compound; case; functional; remark; net GPC (Rh, 100 °C) [atoms/nm²]; net GPC (Rh, 200 °C) [atoms/nm²]; net GPC (Rh, 300 °C) [atoms/nm²]
thermal ALD of Rh on Rh(111) using (EtCp)Rh(CO)2 followed by (CH3)3CNH2; doses: 10 Pa for 2 s then 100 Pa for 10 s, with 5 s purges; a mean-field microkinetic model on RPBE//rev-vdW-DF2 (worse than guessing on published processes); "this model missed its lab check; the model has no sink for the precursor's carbon, so any that stays limits growth; unlimited, CVD-like growth from an endless supply of gas, with solid C favoured; not yet steady"; 2.8; 10; 25